Calculated properties

r2SCAN run on Ir8Zn [I4/mmm, No. 139] finished: K_0 = 329 GPa
r²SCAN+U run on Mo2O2(PO4)(P2O7) [P-1, No. 2] finished: magnetic moment per atom = 0.1 μ_B/atom
r2SCAN run on SrBiTeO6 [P-31c, No. 163] finished: B/G = 2.30, speed of longitudinal sound waves = 4.64 km s⁻¹, v_t = 2.43 km s⁻¹, average speed of sound = 2.72 km s⁻¹, Debye temperature = 324 K, κ_L,min = 0.85 W/(m K)
r2SCAN run on CsOs(PO4)2 [P-3, No. 147] finished: ab-plane effective electron mass = 2.2 m_0
r²SCAN+rVV10 run on CdCN3H6I3 [Cc, No. 9] finished: elastic constant C44 = 4.3 GPa, elastic constant C55 = 2.8 GPa, elastic constant C66 = 5.2 GPa, elastic constant C15 = 0.5 GPa, elastic constant C25 = -1.3 GPa, elastic constant C35 = -2.9 GPa
r²SCAN+rVV10 run on C8H24FeN2Se10Sn4 [I-4, No. 82] finished: mean atoms-in-molecules (AIM) charge on N = -1.06 e, mean atoms-in-molecules (AIM) charge on H = 0.08 e, mean atoms-in-molecules (AIM) charge on Fe = 0.97 e, mean atoms-in-molecules (AIM) charge on Sn = 1.25 e, mean atoms-in-molecules (AIM) charge on C = 0.23 e, mean atoms-in-molecules (AIM) charge on Se = -0.75 e
r2SCAN run on Mn4CoIrSi2 [P-4m2] finished: unscreened Drude plasma energy = 2.76 eV, minimum unscreened plasma energy over polarizations = 1.47 eV, lowest plasmon frequency = 20.90 eV, absorptance averaged over the solar spectrum in the opaque limit = 48 %, T_lum (film thickness 10 nm) = 20 %, width of the hyperbolic region = 0.00 eV
r2SCAN run on RhPd2PtSn2 [Pmc2_1, No. 26] finished: real dielectric function ε_1(633 nm) = -4.4, optical dielectric constant (imaginary part, 633 nm) = 19
r2SCAN run on Ti3Ni2Au [P-3m1] finished: enthalpy of formation = -0.4 eV/atom
r2SCAN run on Zr4Al3 [P6/mmm] finished: elastic constant C11 = 236 GPa, elastic constant C12 = 40.1 GPa, elastic constant C13 = 60.8 GPa, elastic constant C33 = 218 GPa, elastic constant C44 = 80.6 GPa
r²SCAN+rVV10 run on Cs2K3TlBr6 [C2/m, No. 12] finished: average Bader volume per Cs atom = 39.3 Å3, average Bader volume per K atom = 22.4 Å3, average Bader volume per Tl atom = 35.5 Å3, average Bader volume per Br atom = 46.7 Å3
r2SCAN run on SrZn5 [Pnma, No. 62] finished: elastic constant C44 = 38.2 GPa, elastic constant C55 = 31.5 GPa, elastic constant C66 = 43.4 GPa